Calculated properties

[r²SCAN] AlSb (space group F-43m), S on Sb's site at the Sb core of the 30° Shockley partial, Burgers vector 1/6⟨112⟩, line along ⟨110⟩, glide plane (111), core structure: glide set, with its core atoms paired along the line, one defect per 17.5 Å of line (remark: not checked against measurements): charge transition level ε(+1/-1) in the bulk, relative to the VBM = 1.23 eV
[r²SCAN] AlAs (space group F-43m), interstitial H at the As core of the 30° Shockley partial, Burgers vector 1/6⟨112⟩, line along ⟨110⟩, glide plane (111), core structure: glide set, with its core atoms paired along the line, one defect per 16.1 Å of line (remark: not checked against measurements): charge transition level ε(+1/-1) in the bulk, relative to the VBM = 0.81 eV
[r²SCAN] C (space group Fd-3m), S on C's site at the 90° Shockley partial, Burgers vector 1/6⟨112⟩, line along ⟨110⟩, glide plane (111), core structure: glide set, with the double-period reconstruction, one defect per 10.1 Å of line (remark: not checked against measurements): (+2/+1) transition level above the bulk valence band maximum for the defect at the dislocation core = 0.39 eV, (+1/0) transition level above the bulk valence band maximum for the defect at the dislocation core = 1.20 eV, (0/-1) transition level above the bulk valence band maximum for the defect at the dislocation core = 3.46 eV, (-1/-2) transition level above the bulk valence band maximum for the defect at the dislocation core = 3.56 eV, charge transition level ε(+2/+1) in the bulk, relative to the VBM = 1.87 eV, charge transition level ε(+1/0) in the bulk, relative to the VBM = 3.18 eV
[r²SCAN] SiC (space group P6_3mc), Sc on Si's site at the C core of the Frank partial of vacancy type, 4H polytype, b = 1/4[0001], ξ along ⟨11-20⟩, faulted (0001) plane, lowest-energy core among those searched, 12.3 Å line length per defect (remark: not checked against measurements): (+1/0) transition level above the bulk valence band maximum for the defect at the dislocation core = 0.90 eV, (0/-1) transition level above the bulk valence band maximum for the defect at the dislocation core = 1.14 eV, charge transition level ε(0/-1) in the bulk, relative to the VBM = 0.24 eV
[r²SCAN] GaAs (space group F-43m), Se on As's site at the As core of the 90° Shockley partial, Burgers vector 1/6⟨112⟩, line along ⟨110⟩, glide plane (111), core structure: glide set, with the double-period reconstruction, one defect per 16.0 Å of line (remark: not checked against measurements; includes the potential of a charged line, which depends on the cell): (-1/-2) transition level above the bulk valence band maximum for the defect at the dislocation core = 0.51 eV, (-2/-3) transition level above the bulk valence band maximum for the defect at the dislocation core = 0.68 eV
[r²SCAN] InP (space group F-43m), N on P's site at the P core of the 90° Shockley partial, Burgers vector 1/6⟨112⟩, line along ⟨110⟩, glide plane (111), core structure: glide set, with the double-period reconstruction, one defect per 16.7 Å of line (remark: not checked against measurements): (0/-2) transition level above the bulk valence band maximum for the defect at the dislocation core = 1.00 eV
[r²SCAN] AlN (space group P6_3mc), Cr on Al's site at the threading screw (c-type) dislocation, b = [0001], line direction [0001], lowest-energy core found, one defect every 10.0 Å along the line (remark: not checked against measurements): (+1/0) transition level above the bulk valence band maximum for the defect at the dislocation core = 1.62 eV, (0/-1) transition level above the bulk valence band maximum for the defect at the dislocation core = 2.31 eV, (-1/-2) transition level above the bulk valence band maximum for the defect at the dislocation core = 3.21 eV, charge transition level ε(+2/+1) in the bulk, relative to the VBM = 0.00 eV, charge transition level ε(+1/0) in the bulk, relative to the VBM = 2.23 eV, charge transition level ε(0/-1) in the bulk, relative to the VBM = 3.27 eV
[r²SCAN] ZnSe (space group F-43m), Se vacancy at the Zn core of the 30° Shockley partial, Burgers vector 1/6⟨112⟩, line along ⟨110⟩, glide plane (111), core structure: glide set, unreconstructed, one defect per 16.0 Å of line (remark: not checked against measurements): (0/-2) transition level above the bulk valence band maximum for the defect at the dislocation core = 1.18 eV, charge transition level ε(+2/0) in the bulk, relative to the VBM = 1.04 eV
[r²SCAN] BP (space group F-43m), interstitial Cu at the P core of the 30° Shockley partial, Burgers vector 1/6⟨112⟩, line along ⟨110⟩, glide plane (111), core structure: glide set, with its core atoms paired along the line, one defect per 12.8 Å of line (remark: not checked against measurements; includes the potential of a charged line, which depends on the cell): (+1/-1) transition level above the bulk valence band maximum for the defect at the dislocation core = 0.45 eV
[r²SCAN] GaP (space group F-43m), interstitial Ni at the P core of the 90° Shockley partial, Burgers vector 1/6⟨112⟩, line along ⟨110⟩, glide plane (111), core structure: glide set, with the double-period reconstruction, one defect per 15.4 Å of line (remark: not checked against measurements): charge transition level ε(+1/0) in the bulk, relative to the VBM = 0.22 eV
[r²SCAN] Si (space group Fd-3m), interstitial Ta at the perfect screw dislocation, Burgers vector 1/2⟨110⟩, line along ⟨110⟩, core structure: glide set, reconstructed with a double period, one defect per 15.4 Å of line (remark: not checked against measurements): (0/-1) transition level above the bulk valence band maximum for the defect at the dislocation core = 0.45 eV, charge transition level ε(+2/+1) in the bulk, relative to the VBM = 0.13 eV, charge transition level ε(+1/0) in the bulk, relative to the VBM = 0.27 eV, charge transition level ε(0/-1) in the bulk, relative to the VBM = 0.65 eV
[HSE06 on r2SCAN geometries] ZnO (space group P63mc), As on O's site at the perfect basal screw dislocation, Burgers vector 1/3⟨11-20⟩, line along ⟨11-20⟩, core structure: shuffle set, in the middle of a six-membered ring, one defect per 12.9 Å of line (remark: not checked against measurements): charge transition level ε(0/-1) in the bulk, relative to the VBM = 1.98 eV